| compound | space group | theory | result |
|---|---|---|---|
| tetragonal Ga8MgZn5 | I-4 | r2SCAN | Zn-3d N(E_F) per eV per Zn atom 0.005; Ga-4s N(E_F) per eV per Ga atom 0.054; Ga-4p N(E_F) per eV per Ga atom 0.15 |
| hexagonal Bi2RuY6 | P-62m | r2SCAN+rVV10 | Y-4d N(E_F) per eV per Y atom 0.67; Ru-4d N(E_F) per eV per Ru atom 0.48; Bi-6s N(E_F) per eV per Bi atom 0.010; Bi-6p N(E_F) per eV per Bi atom 0.080 |